Within MACE-MPA-0 (machine-learned potential), MnSmSi (P4/nmm) is found to have an E$_f$ of -0.56 eV/atom. Within DFT-r2SCAN, TlPbBr3 (Pnma) is found to have an E$_f$ of -1.16 eV/atom. Rh$_3$Sr$_4$P (Pmm2) was studied in r²SCAN+rVV10, where its E$_f$ equals -0.52 eV/atom. Within rev-vdW-DF2, PtMo$_2$S$_6$ (P$\bar{3}$m1) is found to have an E$_f$ of -0.61 eV/atom. Pt$_2$CoW (I4/mmm) (ferromagnetic) was studied in DFT-r2SCAN (remark: doubtful: it includes the strain energy of another functional's geometry), where its E$_f$ equals -0.14 eV/atom. SnBaLi$_2$O$_4$ (I$\bar{4}$2m) was studied in DFT-r2SCAN, where its E$_f$ equals -2.25 eV/atom. Cd$_2$PbSSe$_2$ (Cm) was studied in DFT-r2SCAN, where its E$_f$ equals -0.65 eV/atom. ordered Sn$_{0.5}$Ge$_{0.25}$Si$_{0.25}$ (P$\bar{6}$m2) was studied in PET-OMAD-S (machine-learned potential), where its E$_f$ equals 0.08 eV/atom. Within DFT-r2SCAN, Sn$_2$Ag$_3$ (C2/m) is found to have an E$_f$ of 0.16 eV/atom. PdMn$_5$ (Amm2) was studied in WC (remark: doubtful: it includes the strain energy of another functional's geometry), where its E$_f$ equals 0.07 eV/atom. Zn$_2$PbO$_3$ (Immm) was studied in RPA@r²SCAN, where its E$_f$ equals -1.42 eV/atom. Within DFT-r2SCAN, HfZr2Pt2NiAl3 (Cm) is found to have an E$_f$ of -0.99 eV/atom. CdS$_2$O$_7$ (P$\bar{1}$) was studied in vdW-DF2 (remark: doubtful: it includes the strain energy of another functional's geometry), where its E$_f$ equals -1.27 eV/atom. ordered Ga$_{0.625}$Al$_{0.375}$Se$_{0.875}$S$_{0.125}$ (P3m1) was studied in r²SCAN+D3(BJ), where its E$_f$ equals -0.75 eV/atom. Ni$_3$PdRu$_2$GeSi$_2$ (Amm2) (ordered Amm2 structure with 33% unlike-atom pairs) was studied in DFT-PBEsol, where its E$_f$ equals -0.50 eV/atom. InCu$_3$AuAg (P$\bar{3}$m1) (ordered P$\bar{3}$m1 structure with 100% unlike-atom pairs) was studied in AM05 (remark: doubtful: it includes the strain energy of another functional's geometry), where its E$_f$ equals -0.01 eV/atom.